C_S + C_S (top–bottom nearest neighbors) in MoS2 (2H, free-standing monolayer) by HSE06 (remark: a lower bound, as the guest's own compounds aren't counted; not checked against measurements) → E_f(q=0) under Mo-rich conditions with graphite as the C reference 4.58 eV, E_f(q=0) under S-rich conditions with graphite as the C reference 7.50 eV
Y on Mo's site beside a vacancy of Se in free-standing monolayer 2H-MoSe2 by r2SCAN+rVV10 (remark: not checked against measurements) → formation energy when neutral (from hcp Y, bcc Mo and solid Se) 2.23 eV
Cl_S + Cl_S (top–bottom nearest neighbors) in WS2 (2H, free-standing monolayer) by HSE06 (remark: not checked against measurements) → E_f(q=0), references Cl2 gas and α-S 3.44 eV
Si substitutional at the S site of freestanding single-layer 1T-PtS2 by rev-vdW-DF2 (remark: the same atoms are lower as another defect; not checked against measurements) → formation energy when neutral (from diamond-structure Si and α-S) 1.27 eV
Si on B's site beside an adatom of H in free-standing monolayer h-BN by HSE06 (remark: depends on the cell's size; not checked against measurements) → formation energy when neutral (from diamond-structure Si, H2 gas and α-B) 1.29 eV
Ni adatom on freestanding monolayer β-antimonene by r2SCAN+rVV10 (remark: not checked against measurements) → E_form (neutral, fcc Ni reference) 0.94 eV
intralayer H interstitial in free-standing monolayer 1T-ZrSe2 by r2SCAN+rVV10 (remark: depends on the cell's size; the same atoms are lower as another defect; not checked against measurements) → defect formation energy in the neutral charge state, with the chemical potential set by H2 gas 1.37 eV
As on W's site in free-standing monolayer 2H-WSe2 by rev-vdW-DF2 (remark: not checked against measurements) → formation energy when neutral (from solid As and bcc W) 4.21 eV
isolated Au adatom on an unsupported WSi2N4 monolayer by r2SCAN+rVV10 (remark: not checked against measurements) → E_form (neutral, fcc Au reference) 3.22 eV
Nb on In's site in free-standing monolayer InSe by HSE06 (remark: a lower bound, as the guest's own compounds aren't counted; not checked against measurements) → E_form of the neutral defect, In-rich, Nb reference: bcc bulk 1.50 eV, E_form of the neutral defect, Se-rich, Nb reference: bcc bulk 0.21 eV
isolated Ti adatom on an unsupported TiS3 monolayer by rev-vdW-DF2 (remark: depends on the cell's size; a carrier spreads over the cell; the same atoms are lower as another defect; not checked against measurements) → E_f^0 referenced to hcp titanium -0.90 eV, E_f (q = 0, Ti-rich) -0.90 eV, E_f (q = 0, S-rich) 3.26 eV
isolated Al adatom on an unsupported GaTe monolayer by rev-vdW-DF2 (remark: the same atoms are lower as another defect; not checked against measurements) → E_form (neutral, fcc Al reference) 2.02 eV
Pb substitutional at the Sn site of freestanding single-layer 1T-SnSe2 by HSE06 (remark: not checked against measurements) → charge-neutral formation energy with chemical potentials from fcc Pb and α-Sn 1.15 eV